Within revPBE, a neutral missing Mo atom in hexagonal MoNiP (space group P-62m) (27-atom cell) is found to have an electronic density of states near the Fermi level (within about 0.4 eV) of 0.606 states/eV per atom.
Within GGA-PBEsol, CoCuO4 (space group Cmmm) is found to have a V/N of 9.1 Å^3/atom.
a monoclinic Al2GeSiO7(010) slab (space group Cm) (7.8 Å film) was studied in LDA (remark: doubtful: it includes the strain energy of another functional's geometry), where its surface energy per unit area equals 1.98 J m⁻².
a hexagonal MgTiB4(11-20) slab (space group P6/mmm) (6.0 Å film) was studied in LDA, where its electronic density of states near the Fermi level (within about 0.2 eV) equals 0.439 states/eV per atom.